| Compound | Space group | Functional | Silver 4d density of states at the Fermi energy per eV per silver atom | Fluorine 2p density of states at the Fermi energy per eV per fluorine atom |
|---|---|---|---|---|
| Ag<sub>3</sub>F<sub>12</sub>KNa<sub>4</sub> | Im-3 | r²SCAN | 2.26 | 0.68 |